Computed values

substitutional S impurity at a lattice site 4.2 Å beneath the (0001) surface of Ru
functional: RPBE on rescaled rev-vdW-DF2 geometries
remark: the same calculation in rev-vdW-DF2 missed its lab check on pure metals
substitution energy ΔE_sub (S reservoir: H2S gas minus H2, Ru reservoir: solid Ru): 2.34 eV

amorphous In-Ga-Zn oxide (In:Ga:Zn = 1:2:1), Zn atom (bonded to 3 O; to 4 O without the defect; 2.89 Å from the defect) at interstitial H (charge -1; as a hydroxyl; nearest metals Ga at 2.4 Å, Zn at 2.5 Å, Zn at 2.5 Å, In at 2.6 Å and Ga at 2.8 Å)
functional: LAK on r²SCAN geometries
remark: such values missed their lab check; a learned potential made the glass; metals trap two of the electrons, and in HSE06 such forms are almost never as stable as charge +1
⁶⁷Zn quadrupole coupling constant (C_Q): 17.7 MHz

low-density amorphous InGaZnO4 (4.75 g/cm³), Ga atom (bonded to 4 O; 2.68 Å from the defect) at an O vacancy (charge +2; the missing O was bonded to 2 In and 1 Ga; nearest metals In at 2.1 Å, In at 2.3 Å, Ga at 2.7 Å, Ga at 3.3 Å and Ga at 3.9 Å)
functional: r2SCAN meta-GGA
remark: not checked against measurements; a learned potential made the glass; without the cell's charged background, about 0.2 eV higher per unit of positive charge; with the core hole its sign may differ
initial-state Ga 1s core-level binding energy shift relative to the Ga average in the defect-free film: -0.04 eV
initial-state ΔBE(Ga 1s) vs. the same atom without the defect: 0.14 eV

Σ17 (530)[001] symmetric tilt boundary in bcc molybdenum containing ruthenium impurities, with 1.15 solute atoms per square nanometre
functional: DFT (PBEsol)
remark: the same calculation in r2SCAN missed its lab check
most negative segregation energy among the sites, from the most stable site in bulk Mo (negative = attractive): -1.03 eV

gas-phase dissociative ionization e⁻ + Si(iBu)F2 → SiF2 + iBu⁺ (rearranged) + 2 e⁻
functional: r²SCAN-D4//ωB97X-D3(BJ)
remark: not checked against measurements
thermochemical threshold E_th(0 K): 8.25 eV

monoclinic gallium oxide, O vacancy (V_O), O site type: 3 × Ga at mean 1.87 Å, spin polarization 1 μB at q = +1 and 0 μB at q = 0, metastable minimum used for q = +1
functional: DD-r²SCAN
remark: one charge is never the lowest (negative U); such values missed their lab check
E_em^vert (e⁻ capture, initial q = +1): 1.24 eV
E_abs for electron photoemission to the conduction band from q = 0 (vertical): 4.10 eV

Ti2Ni-type Hf2Co, at the r2SCAN equilibrium geometry
functional: r²SCAN + Boltzmann transport with a constant relaxation time
remark: this method missed its lab check on Hall coefficients for a constant mean free path
ordinary Hall effect (OHE) coefficient at 295 K (weak field, negative for electrons): -3.30 ×10⁻¹⁰ m³/C

threefold-coordinated Si atom bonded to two Si and one O, close to the interface of HfO2/SiO2 on Si(001), 0.5 Å into the Si from interface 4, the lower (001) face of Si against SiO2, total charge 0, reaction: among the atoms of Si-H + HF, a step that breaks Si-H, O-H and Hf-F and forms Si-F, Hf-H and H-H
functional: r²SCAN + harmonic transition-state theory
remark: one path at one site in one model; a more direct path may be much lower; only H's modes are counted; no tunnelling; not checked against measurements
KIE (k_H/k_D) of the reverse reaction at 125 °C: 2.0
KIE (k_H/k_D) of the reverse reaction at 400 °C: 1.9

pristine Cu(111), reaction Ru(tmm)(CO)3 → Ru(CO)3* + tmm* (Ru(tmm)(CO)3 = tricarbonyl(trimethylenemethane)ruthenium) at a full inhibitor layer of benzotriazole (bound by benzotriazole → C6H4N3* + ½ H2; 4.7 per nm²), 1.48 nm² surface unit cell, gas-phase pressure of 10 Pa
functional: transition-state theory on r²SCAN+rVV10
remark: not checked against measurements; a surface atom is drawn up, over an unknown barrier; from a constrained structure, not a true saddle; its electronic state is in doubt; the final products' energy is unknown; with estimated vibrations
lg(r_net / s⁻¹) per site, competing pathways excluded, T = 150 °C: -41.6
lg(r_net / s⁻¹) per site, competing pathways excluded, T = 250 °C: -33.7
lg(r_net / s⁻¹) per site, competing pathways excluded, T = 350 °C: -28.4

nitrogen incorporated in place of oxygen in an amorphous oxide of In, Ga and Zn in the atomic ratio 2:1:3, first shell of the O site before the defect is introduced: Zn at 1.89 Å, In at 2.05 and 2.12 Å
functional: HISS
remark: a learned potential made the glass; not checked against measurements, and a related check on crystals missed; a single hole may be bound too weakly; one site in one model
U_eff: 0.88 eV

isolated neutral Al–Sn diatomic system, lowest-lying state found, taken as positive with the positive pole at Sn
functional: scalar-relativistic r²SCAN
permanent dipole moment (PDM) at R = 0.6 Å: 1.83 D
permanent dipole moment (PDM) at R = 0.7 Å: 0.99 D
permanent dipole moment (PDM) at R = 0.8 Å: 0.42 D
permanent dipole moment (PDM) at R = 0.9 Å: 0.12 D
permanent dipole moment (PDM) at R = 1 Å: -0.17 D
permanent dipole moment (PDM) at R = 1.1 Å: -0.33 D

amorphous SiO2 with 4.1 OH per nm², etch step (*O)3SiF + HF(g) → (*O)2SiF2 + *OH (HF breaking the Si-O back bond), at a site where one Si atom starts bonded to F at 1.59, O at 1.60, O at 1.63, O at 1.63 Å, 1.45 nm² cell
functional: r²SCAN+rVV10
remark: one patch of a glass that a learned potential made; one site of one small amorphous model; the reference surface relaxed to a lower form; the surface is metastable, as it has a lower form
Bader charge of the reacting Si atom at the transition state: 3.36 e
Bader charge of the reacting O atom at the transition state: -1.59 e
Bader charge of the reacting F atom at the transition state: -0.80 e
Bader charge of the reacting H atom at the transition state: 0.69 e